Simulation summary

* FeIr<sub>4</sub>Zn, (110)-oriented film, thickness of about 8 Å, with substitution of the outermost Fe by Os: LDA density of electronic states g(E) within roughly 0.2 eV on either side of the Fermi level 1.117 states/eV per atom, spin polarisation in the vicinity of the Fermi level -4.24 %, maximum atom-resolved spin moment 1.709 μ_B
* Sr<sub>5</sub>Ge<sub>2</sub>Sb [Fmmm], neutral germanium-on-antimony antisite (GeSb), 32-atom supercell: r²SCAN density of electronic states g(E) within roughly 0.4 eV on either side of the Fermi level 0.287 states/eV per atom